DFT results

Task: estimate the HSE06+D3(BJ) result for Mg<sub>2</sub>SCl<sub>2</sub> [P-3m1, No. 164] (remark: without LO-TO splitting).
Answer: highest phonon wavenumber at q = 0 (without LO–TO splitting) 401 cm^-1